Calculated properties

crystal & symmetry & case & method & result & measured \\
\hline
Hf2ON2 & R-3m & - & derived from evGW0 from r2SCAN and from G₀W₀@r2SCAN & band gap increase from G0W0 to evGW0 0.13 eV & - \\
GeWTe3 & No. 149 & - & r2SCAN+rVV10 & cell volume per atom 27.1 Å3/atom & - \\
CaGeP & No. 11 & - & r2SCAN & magnetic moment per atom 0.00 μB per atom & - \\
(100) K2Sr3Si8 surface & No. 215 & - & r2SCAN & valence band maximum below the vacuum level 2.58 eV & - \\
MnRuGa2 & Fm-3m & - & r2SCAN & volumetric mass density 8.90 g/cm³; cohesive energy per atom 4.08 eV/atom; DOS at the Fermi level 0.463 per eV per atom & - \\
AmCo2 & No. 141 & - & r2SCAN & volumetric mass density 12.64 g/cm³; energy above the lowest-energy combination of other phases 36 meV per atom; cohesive energy per atom 3.88 eV/atom; DOS at the Fermi level 1.31 per eV per atom & - \\
Cs4PH2I3 & No. 42 & - & r2SCAN & incompressibility 12 GPa & - \\
CaCu5-type GdFe5 & - & - & r2SCAN & magnetic moment per atom 0.85 μB per atom & saturation moment per atom 0.833 μB (hexagonal) \\
Cs5GeO3(NH)(NH2) & No. 12 & - & r2SCAN & incompressibility 20 GPa & - \\
Ba3Nb2Mo2O12 & No. 40 & - & PBEsol & volumetric mass density 6.39 g/cm³; energy above the lowest-energy combination of other phases 23 meV per atom; DOS at the Fermi level 0.29 per eV per atom & - \\
TcMn4Os3 & No. 187 & double counting: fixed, kelvin: 600 & PBEsol+DMFT at 600 K with a fixed double counting & DMFT magnetic-ion character of the band-edge states (lesser of the two edge values, 0 if there is no gap or a broad band defines it) 0.00 % & - \\
TbH3 & P-3c1 & - & r2SCAN & formation enthalpy -0.72 eV/atom & - \\
Zn2SeS & Pna21 & - & r2SCAN+rVV10 & cell volume per atom 20.9 Å3/atom & - \\
Hf3IrC2 & No. 63 & - & r2SCAN & cell volume per atom 14.3 Å3/atom & - \\
NaSb & No. 14 & - & r2SCAN+rVV10 & calculated Eg 0.69 eV & band gap 0.82 eV \\
AgAsSe3 & No. 14 & - & r2SCAN+rVV10 & cell volume per atom 25.4 Å3/atom & - \\
Zn3FeO4 & No. 26 & - & r2SCAN+U & volumetric mass density 5.47 g/cm³; energy above the lowest-energy combination of other phases 23 meV per atom & - \\
(120) GdTi4Fe5 surface & No. 83 & - & r2SCAN & surface energy 1.76 J/m2 & - \\
Nb5Fe4Pd & No. 12 & - & r2SCAN, Reuss's bound at 300 K & r2SCAN-calculated K_Reuss at 300 K 170.9 GPa & - \\
Bi2Sb2Po2Te & No. 166 & - & r2SCAN & cell volume per atom 35.5 Å3/atom & - \\
RuNbO5 & No. 14 & - & r2SCAN+rVV10 & magnetic moment per atom 0.00 μB per atom & - \\
VMoO5 & No. 85 & - & HSE06 & calculated Eg 3.09 eV & optical gap 0.9 eV (direct allowed plot, lower of two edges, photoacoustic spectroscopy) \\
HfW2O6 & No. 14 & - & r2SCAN+rVV10 & calculated Eg 0.00 eV & - \\
Co3SnSi & No. 129 & - & r2SCAN & volumetric mass density 7.77 g/cm³; energy above the lowest-energy combination of other phases 59 meV per atom; cohesive energy per atom 4.55 eV/atom; DOS at the Fermi level 0.59 per eV per atom & - \\